a (01-1)-oriented CuSb6O16S2 surface (No. 2) (O termination above OS, from the bulk band edges) was studied in r2SCAN+rVV10, where its ionization potential (IP) equals 7.19 eV.
a (011)-oriented HgC4N3H5Cl2 surface (No. 11) (H termination above NH2, HCl (out of HCl2) and C3N, from the bulk band edges) was studied in hybrid DFT (HSE06), where its ionization potential (IP) equals 6.43 eV.
Within r2SCAN with HSE06 band edges, V on Si's site in pseudocubic Si3P4 (P-43m) (in the growth that favours it most) is found to have a formation energy (E_F = E_g/2) of 1.75 eV.
Hole self-trapping in Zr7Ba2O16 (No. 148) was studied in DFT (r2SCAN), where its E_trap equals 0.58 eV, its height of the level above the top of the valence band equals 1.63 eV, its distortion energy E_dist equals 1.05 eV and its activation energy for hopping equals 0.34 eV.
Within DFT (r2SCAN), a (10-11)-oriented RhBa4O6 surface (No. 167) (half a plane of Rh termination above 2 O) is found to have a magnetization integrated within the sphere around each topmost Rh atom of 0.26 μ_B.
Within hybrid DFT (HSE06), InAsSe3 (No. 36) is found to have a calculated E_g (monolayer) of 1.48 eV.
Ni interstitial migration in zinc-blende BN (neutral charge state) was studied in RPA+ on r2SCAN's orbitals (remark: this method missed its lab check), where its migration energy for three-dimensional diffusion equals 1.30 eV.
a (100)-oriented NiCo7Si16 surface (No. 225) (half a plane of Co termination above 8 Si) was studied in DFT (r2SCAN), where its surface energy γ equals 2.53 J/m^2.
The point defect N_i in Y2C3N6 (No. 167) was studied in r2SCAN with HSE06 band edges (remark: further charges may be stable), where its 0–0 transition energy for electron capture starting from charge state 0 equals 2.94 eV and its relaxation energy for electron capture in charge state 0 equals 2.14 eV.
The (11-20) surface of NiSnO3 (R3c) (ending in O over 2 O) was studied in r2SCAN+U, where its calculated band gap at the surface equals 1.16 eV.
Within DFT (r2SCAN), the neutral point defect V_Ba in BaZn3B2O6F2 (No. 147) (Ba-rich growth conditions) is found to have an E_f of 11.08 eV.
Within hybrid DFT (HSE06), Zr on Lu's site in Lu3Al5O12 (Ia-3d) is found to have a transition level ε(1+/0) measured from the VBM of 5.00 eV, a transition level ε(1+/0) measured down from the CBM of 1.64 eV, a transition level ε(0/1-) measured from the VBM of 6.49 eV and a transition level ε(0/1-) measured down from the CBM of 0.15 eV.
The point defect As_Se in alpha-SnSe was studied in r2SCAN+rVV10 with HSE06 band edges, where its transition level ε(0/1-) measured from the VBM equals 0.14 eV and its transition level ε(0/1-) measured down from the CBM equals 0.91 eV.
Within r2SCAN+rVV10 with HSE06 band edges, the point defect V_Zr in β-ZrNBr is found to have a transition level ε(3-/4-) measured from the VBM of 1.53 eV and a transition level ε(3-/4-) measured down from the CBM of 0.83 eV.
A random alloy of GaSb0.489P0.511 (F-43m) was studied in r2SCAN+rVV10, where its formation energy from the elements equals -0.31 eV/atom.
Within DFT (r2SCAN), a (10-1)-oriented AuNaS4O14 surface (No. 14) (half a plane of O termination above O, S, 2 O, half a plane of O, S, half a plane of O, O, O, NaAu, O, S, O, O, 2 O, half a plane of O and S) is found to have an outward relaxation of surface O atoms relative to the slab center of -0.05 Å.